PrSiS3 (P21/c) was studied in r2SCAN+rVV10, where its maximum acousto-optic figure of merit M2 for longitudinal waves equals 19.38 10⁻¹⁵ s³/kg, its highest value of the Brillouin figure n⁷p²/(ρv) equals 878 10⁻⁹ m² s/kg, its mean refractive index change per unit pressure equals 17.79 10⁻³ per GPa and its max. stress optical coefficient (SOC) equals 9.40 per TPa. Within r2SCAN+rVV10, ordered Hf0.5Zr0.5Cl4 (#3) is found to have a maximum acousto-optic figure of merit M2 for longitudinal waves of 98.67 10⁻¹⁵ s³/kg, a highest value of the Brillouin figure n⁷p²/(ρv) of 770 10⁻⁹ m² s/kg, a mean refractive index change per unit pressure of 68.55 10⁻³ per GPa and a max. stress optical coefficient (SOC) of 28.58 per TPa.